Crystal & Space group & System & Functional & Remark & Result \\
\hline
MoRh$_3$Al$_2$ & P4/mmm & uniaxial [001] strain of -1.5% & DFT-PBEsol & doubtful: the average over energy may be far from the value at the Fermi level itself, and can even change the other way & density of states within about 0.2 eV of the Fermi energy 0.343 states/eV per atom \\
Zr$_4$Ti$_2$BSb$_2$ & Amm2 & -1% (100) biaxial strain & DFT-PBEsol & - & density of states within about 0.2 eV of the Fermi energy 0.375 states/eV per atom; elastic strain energy 2.639 meV per atom; direction-averaged in-plane stress σ$_{ip}$ (positive for tension) -2.337 GPa \\
Au$_5$NiBi & P4/mmm & - & LDA (VWN) & - & density of states within about 0.2 eV of the Fermi energy 0.530 states/eV per atom \\
V$_4$Ni & Fmmm & at 12 GPa & DFT-PBEsol & - & density of states within about 0.2 eV of the Fermi energy 1.298 states/eV per atom; G$_{VRH}$ 63.81 GPa; isotropic Young's modulus in the Voigt–Reuss–Hill (VRH) scheme 176.5 GPa; Poisson's ratio (Voigt–Reuss–Hill average) 0.383; longitudinal wave velocity of the polycrystalline aggregate 6.728 km/s; aggregate shear-wave velocity V$_S$ 2.927 km/s \\